Computed values

Ga2Al2BiAs3 (Fmm2) by PBEsol => formation enthalpy -0.23 eV per atom
CuInSTe (R3m) by PET-OMAD-S (machine-learned potential) => formation enthalpy -0.27 eV per atom
Ga4Al3InN8 (R-3m) by PBEsol+D3 (remark: doubtful: it includes the strain energy of another functional's geometry) => formation enthalpy -0.77 eV per atom
SbGaSe2Te (R3m) by optB88-vdW (remark: doubtful: it includes the strain energy of another functional's geometry) => formation enthalpy -0.26 eV per atom
PtCoNi2Al4 (P4mm) by SevenNet-l3i5 (machine-learned potential) => formation enthalpy -0.74 eV per atom
MgZnAsCl (P3m1) by LDA (remark: doubtful: it includes the strain energy of another functional's geometry) => formation enthalpy -0.75 eV per atom
2H-tungsten disulphide (P63/mmc), nanosheet, number of layers: 1 by PBEsol (remark: doubtful: it includes the strain energy of another functional's geometry) => formation enthalpy -0.95 eV per atom
DyLaRu6B3C (P-6m2) by PBE => formation enthalpy -0.33 eV per atom